With harmonic transition-state theory on RPBE//rev-vdW-DF2, we obtain for the I-loss step SiI$_3$* → SiI$_2$* + I* on the ScSi(010) slab (Sc/Si-terminated, bulk cell edges c < a < b) (remark: the program warned about an electronic state; the saddle is mainly another motion than the bond's breaking; a reactant or product has no intact minimum; further bonds break past the saddle) a decadic logarithm of the forward rate coefficient in s⁻¹ at 200 °C of 9.4, a decadic logarithm of the forward rate coefficient in s⁻¹ at 300 °C of 9.9 and a decadic logarithm of the forward rate coefficient in s⁻¹ at 400 °C of 10.3.
Calculations on the reaction Ir(EtCp)(chd)(g) + 13 NH3(g) → Ir(s) + 13 HCN(g) + 43/2 H2(g) (chd: 1,3-cyclohexadiene) with RPBE//rev-vdW-DF2 (remark: this method missed its lab check, putting depositions too far uphill) yield a ΔE$_{rxn}$ (electronic) of 25.74 eV, a Gibbs free energy change at 200 °C for gaseous reactants and products each at 1 bar of 7.50 eV, a Gibbs free energy change at 300 °C for gaseous reactants and products each at 1 bar of 4.74 eV and a Gibbs free energy change at 400 °C for gaseous reactants and products each at 1 bar of 1.92 eV.
With HSE06 on r²SCAN geometries, we obtain for a Zn atom (bonded to 4 O; 2.46 Å from the defect) at an O vacancy holding one H (charge +1; as H on metal; the missing O was bonded to 1 In and 3 Zn; nearest metals Zn at 1.7 Å, In at 2.2 Å, Zn at 2.4 Å, Zn at 2.5 Å and In at 3.3 Å) in amorphous oxide of In and Zn in the atomic ratio 1:1 (remark: such values missed their lab check; a learned potential made the glass) a ⁶⁷Zn quadrupolar coupling constant C_Q of 29.7 MHz.
With harmonic transition-state theory on RPBE//rev-vdW-DF2, we obtain for the reaction Ti(N(CH3)2)(NH2)(Cp)* → Ti(HN(CH3)2)Cp(NH)* on N/Ti-terminated TiN(100) (remark: further bonds break past the saddle) a decadic logarithm of the forward rate coefficient in s⁻¹ at 200 °C of -3.2, a decadic logarithm of the forward rate coefficient in s⁻¹ at 300 °C of -0.3, a decadic logarithm of the forward rate coefficient in s⁻¹ at 400 °C of 1.8 and a 300 °C reverse rate constant, log10(k/s⁻¹) of 6.9.
With HSE06 hybrid DFT, we obtain for V_O with added Se near the a-Al$_2$O$_3$/a-InGaZnO$_4$ interface (0.6 Å deep in a-Al$_2$O$_3$, measured from interface 1) (remark: one site in one model; this method missed its lab check) an isotropic hyperfine coupling constant A$_{iso}$ of the 77Se nucleus with the most spin density, charge state +1 of -5.0 MHz.
Calculations on (Zn, Si)-codoped w-AlN with Zn on 16.7% and Si on 16.7% of cation sites ((0001) film, +3% epitaxial strain, one Al$_{32}$Zn$_8$Si$_8$N$_{48}$ SQS supercell) with DFT-LDA (remark: not checked against measurements) yield a static dielectric constant in the c-plane, strain-clamped of 9.65 and a static dielectric constant along c at fixed strain of 10.68.
With HSE06-D3//r²SCAN+rVV10, we obtain for NO on an initially clean (110) surface of InP (molecular adsorbate, areal density 0.68 nm⁻²) (remark: the same calculation in r2SCAN+rVV10 missed its lab check; a bond of the surface opens) an adsorption energy (negative if bound) of -0.14 eV.
With transition-state theory on r²SCAN+rVV10, we obtain for the reaction HfCl4 → HfCl3* + Cl* at a full inhibitor layer of acetic acid (bound by AcOH → C2H3O2* + ½ H2; 7.2 per nm²) on clean Pt(111) surface (supercell area 1.67 nm², p$_{gas}$ = 10 Pa) (remark: not checked against measurements; a higher saddle may lie on the way; from a constrained structure, not a true saddle; includes a rearrangement of the surface; the inhibitors move aside, over an unknown barrier; the top may be a constrained point on the way into the layer; with estimated vibrations) a log10 of the prefactor of the reaction from the adsorbed state in s⁻¹ at 250 °C of 12.1 and a log10 of the rate constant from the adsorbed state in s⁻¹ at 250 °C of 8.0.
Calculations on the Ag-decorated Σ5(001) twist GB in fcc-Cu (sitting substitutionally on Cu positions, solute excess counted as 3.13 solute atoms per nm²) with LAK + Landauer transport (remark: the same calculation in r2SCAN missed its lab check on pure metals' clean boundaries; may not be converged) yield a Δγ$_{GB}$ (specific resistance change from the clean GB) of 0.006 fΩ m², a resistance-area product of 0.163 fΩ m², a mean electron reflectivity of 15.2 % and a Landauer conductance per unit cross-sectional area of 0.9361 ×10¹⁵ S/m².
With r²SCAN+rVV10, we obtain for an inhibitor layer of pentanenitrile (bound by BuCN → C5H8N* + ½ H2) on clean Mo(110) surface (A = 1.54 nm², θ = 0.7 molecules nm⁻²) a mean interatomic distance of the C-Mo bonds to the surface of 2.33 Å, a mean interatomic distance of the N-Mo bonds to the surface of 2.11 Å, an average Bader partial charge of the largest surface-bound fragment of a molecule of -1.80 e and a μ$_{cell}$(inhibited) − μ$_{cell}$(uninhibited), positive for the positive end outward of 0.43 e Å.
With DD-PBE0 on HSE06 geometries, we obtain for Sb on Al's site in α-Al2O3 in R-3c (charge -1, spin 1/2, about C3 symmetry, nucleus: Al with 6 O at 1.90 to 1.94 Å, 3.13 Å from the atom with the most spin) (remark: the isotropic part lacks core polarization) an a$_{iso}$(²⁷Al) of -4.64 MHz and a ²⁷Al anisotropic hyperfine constant b (A∥ = a + 2b) of 0.52 MHz.
With transition-state theory on r²SCAN+rVV10, we obtain for the reaction Ru(chd)(CO)3 → Ru(chd)(CO)2* + CO* (Ru(chd)(CO)3 = tricarbonyl(1,3-cyclohexadiene)ruthenium) at a full inhibitor layer of acetic acid (bound by AcOH → C2H3O2* + ½ H2; 7.6 per nm²) on clean Ru(0001) surface (supercell area 1.57 nm², p$_{gas}$ = 10 Pa) (remark: not checked against measurements; a surface atom is drawn up, over an unknown barrier; from a constrained structure, not a true saddle; the final products' energy is unknown; the inhibitors move aside, over an unknown barrier; the top may be a constrained point on the way into the layer; with estimated vibrations) a log10 of the net rate per site in s⁻¹ at 150 °C, for this reaction in the absence of competing ones of -49.5, a log10 of the net rate per site in s⁻¹ at 250 °C, for this reaction in the absence of competing ones of -40.8 and a log10 of the net rate per site in s⁻¹ at 350 °C, for this reaction in the absence of competing ones of -34.9.
Calculations on gaseous AlMe(acac)⁻ (triplet, anion of: (acetylacetonato)(methyl)aluminium) with ωB97X-D3(BJ) (remark: a ground state's spin is unsure) yield a ZPVE of 3.986 eV.
With ωB97M-V//r²SCAN+rVV10, we obtain for the reaction O-H* + O-Hf(NEt2)3* → (O)2Hf(NEt2)2* + HNEt2 (later ligand exchange; following O-H* + Hf(NEt2)4 → O-Hf(NEt2)3* + HNEt2; the grafted Hf is bonded to one O of the surface) on a-SiO$_2$ surface, OH coverage 4.1 nm⁻² (1.45 nm² surface cell) (remark: r2SCAN+rVV10 missed its lab check on barriers; may be largely strain; one patch of a glass that a learned potential made) a ΔE‡ of 0.16 eV, a reverse reaction barrier relative to the adsorbed product state of 0.92 eV and a maximum uphill energy along the full pathway through desorption, from any state to any later one of 0.69 eV.
Calculations on a Ga atom (neighbours O at 1.83, 1.87 and 1.88 Å; H at 1.59 Å; nearest metal In at 2.86 Å; 1.59 Å from the defect) at an O vacancy holding two H (charge +2; as one H on metal and a hydroxyl; the missing O was bonded to 1 In and 2 Ga; nearest metals Ga at 1.8 Å, In at 2.1 Å, Ga at 2.2 Å, In at 3.3 Å and Ga at 3.6 Å) in amorphous oxide of In and Ga in the atomic ratio 1:2 with LAK ΔSCF on r²SCAN geometries (remark: not checked against measurements; a learned potential made the glass; the structure isn't a minimum in HSE06; without the cell's charged background, about 0.2 eV higher per unit of positive charge) yield a Ga 2p XPS binding energy shift vs. the mean over Ga atoms in the defect-free film of -0.03 eV.
Calculations on an O atom (bonded to 2 In and 1 Ga; 2.44 Å from the defect) at interstitial H (charge -1; as H on metal; nearest metals In at 1.8 Å, In at 2.0 Å, In at 3.3 Å, Zn at 3.4 Å and Ga at 3.4 Å) in underdense amorphous InGaZnO$_4$ of density 5.53 g/cm³ with HSE06 on r²SCAN geometries (remark: such values missed their lab check; a learned potential made the glass; usually not the lowest form at this charge) yield an oxygen-17 quadrupolar coupling C_Q of 5.86 MHz.